r²SCAN molecular dynamics predicts that one impact of a neutral 5 eV H atom on Si(100)-(2×1), with one F on each dimer atom (incident along the normal, on a line that passes 1.31 Å from Si 2.5 Å below the top and 0.63 Å from Si 3.9 Å below the top, slab at 0 K, depths below the host's highest atom, negative above it) (remark: one trajectory, not a mean) has a total kinetic energy of the slab atoms after 12.5 fs of 0.00 eV, a total kinetic energy of the slab atoms after 14.4 fs of 0.00 eV, a total kinetic energy of the slab atoms after 21.9 fs of 0.28 eV, a total kinetic energy of the slab atoms after 30.6 fs of 0.60 eV, a total kinetic energy of the slab atoms after 37.3 fs of 0.29 eV and a total kinetic energy of the slab atoms after 46.4 fs of 0.22 eV.
RPBE on rescaled rev-vdW-DF2 geometries gives Sn substituting for one Nb atom at a depth of 4.6 Å in Nb(110) (remark: the same calculation in rev-vdW-DF2 missed its lab check on pure metals) a substitution energy E_sub (Sn from solid α-Sn, Nb to solid Nb) of -0.56 eV.
DFT-r2SCAN predicts that lithium on the aluminum site next to a missing nitrogen atom in wurtzite AlN (lowest-energy structure taken separately for each charge) (remark: not checked against measurements) has a defect relaxation volume for q = 0 of 4.1 Å^3, a formation energy sensitivity to equibiaxial tensile strain in the (001) plane for the defect with charge 0, ∂E_form/∂ε of -104 meV/%, a dE_f/dε for uniaxial stress ∥ [100] (ε > 0 in tension, q = 0, min. over orientations) of -39 meV/% and a dE_f/dε for uniaxial stress ∥ [100] (ε > 0 in tension, q = 0, max. over orientations) of -34 meV/%.
DFT-r2SCAN predicts that an O atom (bonded to 1 In and 2 Ga; 3.15 Å from the defect) at an O vacancy (charge +2; the missing O was bonded to 1 In, 1 Ga and 1 Zn; nearest metals Ga at 1.7 Å, Zn at 2.4 Å, In at 2.9 Å, Zn at 3.1 Å and In at 3.6 Å) in non-crystalline InGaZnO4 formed by cooling at 270 kelvin per picosecond (remark: such values missed their lab check; a learned potential made the glass; the structure isn't a minimum in HSE06) has a C_Q (e²qQ/h) of ¹⁷O of 5.40 MHz and an electric-field-gradient (EFG) asymmetry η of 0.29.
DFT-r2SCAN gives an O atom (bonded to 1 In, 1 Ga and 2 Zn; to 1 In, 1 Ga and 1 Zn without the defect; 2.83 Å from the defect) at an O vacancy holding one H (charge -1; as H on metal; the missing O was bonded to 3 In and 1 Ga; nearest metals Ga at 2.3 Å, In at 2.3 Å, In at 2.4 Å, In at 2.5 Å and Zn at 3.1 Å) in amorphous In-Ga-Zn-O (In:Ga:Zn = 1:2:1) (remark: not checked against measurements; a learned potential made the glass; it may ionize in a larger cell; metals trap two of the electrons, and in HSE06 such forms are almost never as stable as charge +1; includes a lasting rearrangement of the glass; without the cell's charged background, about 0.2 eV higher per unit of positive charge; with the core hole its sign may differ) an initial-state oxygen 1s core-electron binding energy minus its mean value in the film without defects of -0.04 eV and a change in the atom's initial-state O 1s binding energy on introducing the defect of 0.35 eV.
r²SCAN molecular dynamics predicts that one impact of a neutral 25 eV H atom on adsorbate-free Mo(110) (normally incident on a substrate at 0 K, aimed 0.1 Å off the outermost molybdenum atom, along a line 0.10 Å from top-layer molybdenum and 1.47 Å from molybdenum 2.1 Å beneath the top, depths from the outermost substrate atom, negative on the vacuum side) (remark: one trajectory, not a mean; leaves out the loss to the electrons, which may be larger) has a total kinetic energy of the slab atoms after 5.2 fs of 1.02 eV, a total kinetic energy of the slab atoms after 6.1 fs of 1.00 eV and a total kinetic energy of the slab atoms after 46.4 fs of 0.27 eV.
ωB97M-V/SMD//B3LYP-D4 predicts that the aqueous cleavage of the Si-O bond of Si(OH)F2-OH by H3PO4 (3 further explicit waters, etchant at 1 mol/L, associative path) (remark: this method missed its lab check) has a gas-phase electronic contribution to ΔG‡ at 25 °C of -117.7 kJ mol⁻¹, an implicit solvation contribution to the free energy barrier at 25 °C of 87.3 kJ mol⁻¹, a zero-point correction to the Gibbs free energy barrier at 25 °C of 9.9 kJ mol⁻¹, a thermal contribution to the activation enthalpy (excluding zero-point energy) at 25 °C of -3.0 kJ mol⁻¹ and a contribution of the entropy of activation to ΔG‡ at 25 °C (−TΔS‡) of 58.0 kJ mol⁻¹.
PBE0-D3(BJ)/SMD//B3LYP-D4 gives the aqueous cleavage of the Sn-O bond of Sn(OH)3-OSi(OH)3 (a cluster model of a silicate of Sn) by HF2⁻ (3 further explicit waters, etchant at 1 mol/L, a path on which the metal first binds the new group) (remark: this method missed its lab check; the change with temperature is unreliable; the metal has fewer neighbors than in many solids, so may react far more easily than its film; the metal may hold too few waters; ωB97M-V's barriers on metals are below measured ones; forms with a further bridge, which can be much lower, were left out) a log10 of the Eyring rate constant per bond (s⁻¹) at 80 °C and 1 M etchant of 6.2.
harmonic transition-state theory on RPBE//rev-vdW-DF2 gives the reaction Ru(acac)3* + O* → Ru(acac)2* + CH3C(O)2CHC(CH3)O* on Ru(0001) (acac: acetylacetonate) (remark: an adsorbed state has a lower form, perhaps behind a barrier; the saddle is only one stage's, and another may be higher; a lower minimum lies just before the saddle; DFT didn't follow the whole path) a base-10 logarithm of the per-site forward rate constant in s⁻¹ at 200 °C and unit coverages of -2.6, a base-10 logarithm of the per-site forward rate constant in s⁻¹ at 300 °C and unit coverages of 0.1 and a base-10 logarithm of the per-site forward rate constant in s⁻¹ at 400 °C and unit coverages of 2.0.
DFT-HSE06 predicts that vanadium (V, which isn't a vacancy) on Zr's site in monoclinic ZrO2 (space group P21/c) (with the pure elements as reservoirs) (remark: a hybrid suits this metal reservoir poorly; not checked against measurements) has an E_form (EF at midgap) of 3.80 eV, a favored charge state for the Fermi level at the gap center of -1 e, a defect formation energy at the valence band maximum (q = +1) of 2.09 eV, a defect formation energy at the valence band maximum (q = 0) of 3.95 eV, a defect formation energy at the valence band maximum (q = -1) of 6.43 eV and a defect formation energy at the valence band maximum (q = -2) of 10.96 eV.
PBE0-D3(BJ)//ωB97X-D3(BJ) gives the gas-phase dissociative ionization e⁻ + BHMeCl → BHMe⁺ + Cl + 2 e⁻ (remark: not checked against measurements) a thermochemical threshold Eth(0 K) of 12.37 eV.
CCSD(T)//ωB97X-D3(BJ) gives the gas-phase electron-impact dissociative ionization PH2(SiH3) + e⁻ → SiH3⁺ + PH2 + 2e⁻ (remark: not checked against measurements) a thermochemical threshold Eth(0 K) of 11.08 eV.